Calculated properties

Crystal & Space group & Theory & Remark & Alloy formation enthalpy from the C2/m parent compounds Sc$_2$Si$_2$O$_7$ and Ga$_2$Si$_2$O$_7$ [meV atom⁻¹] \\
\hline
ScGaSi2O7 & C2 & r²SCAN & doubtful: the cell and its end members may not have kept one structure & 5.262 \\